Compound; Space group; Method; Result
LiGaF4; Cmmm; r2SCAN+SOC; "valence-band spin splitting 0.00 meV; valence-band spin-splitting constant 0.00 eV Å; CB spin splitting 0.00 meV; conduction band spin splitting parameter α_c 0.00 eV Å"
C16H20N6O8Zn; P-1; r2SCAN+SOC; "valence-band spin splitting 0.00 meV; valence-band spin-splitting constant 0.00 eV Å; CB spin splitting 0.00 meV; conduction band spin splitting parameter α_c 0.00 eV Å"
LiAcCl4; I4_1/a; r2SCAN+SOC; "valence-band spin splitting 0.00 meV; valence-band spin-splitting constant 0.00 eV Å; CB spin splitting 0.00 meV; conduction band spin splitting parameter α_c 0.00 eV Å"
NaAcCl4; I4_1/amd; r2SCAN+SOC; "valence-band spin splitting 0.00 meV; valence-band spin-splitting constant 0.00 eV Å; CB spin splitting 0.00 meV; conduction band spin splitting parameter α_c 0.00 eV Å"
Rb3SiS3; C2/m; r2SCAN+SOC; "valence-band spin splitting 0.00 meV; valence-band spin-splitting constant 0.00 eV Å; CB spin splitting 0.00 meV; conduction band spin splitting parameter α_c 0.00 eV Å"
Rb2ThI5Cl; I4mm; r2SCAN+SOC; "valence-band spin splitting 0.00 meV; valence-band spin-splitting constant 0.12 eV Å; CB spin splitting 0.00 meV"
C19H15N3OS; P2_1; r2SCAN+SOC; "valence-band spin splitting 0.00 meV; CB spin splitting 0.00 meV"
Rb3VO3Se; P2_1/m; r2SCAN+SOC; "valence-band spin splitting 0.00 meV; valence-band spin-splitting constant 0.00 eV Å; CB spin splitting 0.00 meV; conduction band spin splitting parameter α_c 0.00 eV Å"